Crystal & Space group & Case & Functional & Remark & Result \\
\hline
Ba$_2$PdPtS$_{12}$ & P$\bar{1}$, no. 2 & - & DFT-PBEsol & - & m$_e$* 0.98 m_e \\
TaWCr$_2$(110) slab & Fm$\bar{3}$m, no. 225 & 8.6 Å film & MACE-MPA-0 (machine-learned potential) & - & surface formation energy 2.53 J/m2 \\
Mn$_2$Pt$_3$Ni$_5$ & P4/mmm, no. 123 & - & SevenNet-0 (machine-learned potential) & - & bulk modulus B$_0$ 219 GPa \\
ordered In$_{0.8}$Al$_{0.2}$N & Cm, no. 8 & - & PET-MAD-S 1.6 (machine-learned potential) & - & atomic volume 14.4 A^3/atom \\
Au$_5$In(110) slab & P2/m, no. 10 & 5.7 Å film & DFT-PBEsol & - & calculated electronic band gap 0.00 eV \\
BaPbF6 & R-3 & (11-20) surface, 3.7 Å film & PBEsol+D3(BJ) & - & electron affinity (EA) 5.28 eV \\
LiNbO3-type LiUO$_3$ & - & Hg atom occupying a Li lattice site, 1 in 8 & DFT-r2SCAN & - & total spin moment m$_s$ of the cell 7 μB; maximum spin magnetic moment on a single atom 1.085 μB \\
Sc$_3$CP & Cmcm, no. 63 & N atom occupying a C lattice site, 1 in 6 & DFT-PBEsol & doubtful: the average over energy may be far from the value at the Fermi level itself, and can even change the other way & electronic density of states near the Fermi level (within about 0.4 eV) 0.744 states/eV per atom \\
ordered K$_{0.5}$Na$_{0.5}$HgBr$_3$(11$\bar{2}$0) slab & R$\bar{3}$, no. 148 & 7.1 Å film & EV93 & - & electron affinity (EA) 3.64 eV \\
TaW$_2$MoS$_8$ & Cm, no. 8 & P atom occupying a S lattice site (site 1 of 8), 1 in 32 & rVV10 & doubtful: it relaxed to a cell whose proportions differ from the given one's by over 8% & ΔE$_{sub}$ 1.76 eV \\
MgHf$_2$C & R$\bar{3}$m, no. 166 & B atom occupying a C lattice site, 1 in 13 & DFT-PBEsol & doubtful & ΔE$_{sub}$ 0.97 eV \\
FeNb$_2$TeS$_5$ & Cm, no. 8 & - & MACE-MPA-0 (machine-learned potential) & doubtful: it includes the strain energy of another functional's geometry & energy of mixing ΔE$_{mix}$ (reference states: FeNb$_2$S$_6$ and FeNb$_2$Te$_6$, both in space group C2/m) -7.212 meV atom⁻¹ \\
BaCu$_2$O$_2$ & I4$_1$/amd, no. 141 & - & DFT-PBEsol & - & E$_f$ -1.33 eV per atom \\
Ga$_6$P$_5$Sb & Cm, no. 8 & Pb atom occupying a Ga lattice site (site 1 of 4), 1 in 18 & DFT-HSE06 & doubtful: the cell isn't fully relaxed & calculated largest energy gap near the Fermi level 0.993 eV; calculated HOMO-LUMO energy gap ΔE$_{HL}$ 0.000 eV \\
Pd$_8$Al(001) slab & I4/mmm, no. 139 & 3.9 Å film & DFT-r2SCAN & - & WF 4.94 eV \\
ordered ZrTe$_{1.25}$S$_{0.75}$ & Cm, no. 8 & - & rVV10 & - & electronic density of states near the Fermi level (within about 0.4 eV) 0.268 states/eV per atom; energy of mixing ΔE$_{mix}$ (reference states: ZrTe$_2$ and ZrS$_2$, both in space group P63mc) 13.41 meV atom⁻¹ \\
Ag$_5$Al$_3$ & R3m, no. 160 & - & r²SCAN+rVV10 & doubtful & electronic density of states near the Fermi level (within about 0.4 eV) 0.261 states/eV per atom \\
SnGe$_2$STe$_2$ & P3m1, no. 156 & neutral S vacancy, 24-atom cell & DFT-HSE06 & doubtful & total spin moment m$_s$ of the cell 0.249 μB; maximum spin magnetic moment on a single atom 0.010 μB \\
La$_2$FeNiGe$_4$ & Amm2, no. 38 & neutral Ni vacancy, 32-atom cell, from the pure elements & MACE-MPA-0 (machine-learned potential) & - & formation enthalpy 1.08 eV \\
HfPd$_{12}$In$_3$ & P4/mmm, no. 123 & - & DFT-r2SCAN & - & electronic density of states near the Fermi level (within about 0.4 eV) 0.596 states/eV per atom \\
Sr$_2$RuH$_6$(110) slab & Fm$\bar{3}$m, no. 225 & 10.6 Å film & DFT-HSE06 & - & ionisation energy 4.71 eV \\
Al3GaSe2S2Te2 & P1 & - & DFT-PBEsol & - & optical transition energy (median) 5.095 eV; energy of mixing ΔE$_{mix}$ (reference states: Ga$_2$SeSTe and Al$_2$SeSTe, both in space group Cc) 4.362 meV atom⁻¹ \\
Mg2SnSiN4 & P2221 & neutral Sn vacancy, 32-atom cell & DFT-PBEsol & doubtful: two programs disagree under PBEsol & calculated largest energy gap near the Fermi level 0.658 eV \\
Ca2LaFeO6 & R-3 & neutral Ca vacancy, 40-atom cell & DFT-r2SCAN & not the ground state & mean radial displacement of the defect's first coordination shell (positive outward) 0.226 Å; largest displacement of a host atom 0.746 Å \\
BiSb$_5$Se$_2$Te$_7$ & P3m1, no. 156 & As atom occupying a Se lattice site (3-fold site), 1 in 6 & HSE06+D3(BJ) & doubtful: it includes the strain energy of another functional's geometry & ΔE$_{sub}$ 0.79 eV \\
Ti2In5 & P4/mbm & Tl substituting for In (site 1 of 2), 1 in 20 & r²SCAN+SOC & doubtful: it includes the strain energy of another functional's geometry & ΔE$_{sub}$ 0.46 eV \\
Sc$_2$CrSbO$_8$ & Cmmm, no. 65 & - & DD-RSH-CAM & doubtful & calculated largest energy gap near the Fermi level 1.017 eV \\
Ca$_2$Pt$_3$PdAl$_4$ & P$\bar{4}$m2, no. 115 & Au atom occupying a Pt lattice site (4-fold site), 1 in 12 & DFT-HSE06 & - & electronic density of states near the Fermi level (within about 0.4 eV) 0.392 states/eV per atom \\
Y$_3$Pd$_2$Al$_7$ & R$\bar{3}$m, no. 166 & Si atom occupying an Al lattice site (6-fold site), 14.3% Si & rMGGAC & doubtful: the average over energy may be far from the value at the Fermi level itself, and can even change the other way & electronic density of states near the Fermi level (within about 0.4 eV) 0.383 states/eV per atom \\
chalcopyrite CdSiAs$_2$ & - & Sc atom occupying a Cd lattice site, 1 in 8 & DFT-PBEsol & doubtful: the moment doesn't fit the electron count, so bands are partly filled on this k-mesh & total spin moment m$_s$ of the cell 0.703 μB; maximum spin magnetic moment on a single atom 0.242 μB \\
ordered CsCl$_{0.75}$Br$_{0.25}$ & Pm$\bar{3}$m, no. 221 & neutral Br on the Cl site, 32-atom cell, from the pure elements & DFT-r2SCAN & - & formation enthalpy 0.26 eV \\
YCoSi(100) slab & P4/nmm, no. 129 & 5.9 Å film & PET-OMat-S (machine-learned potential) & - & surface formation energy 1.44 J/m2 \\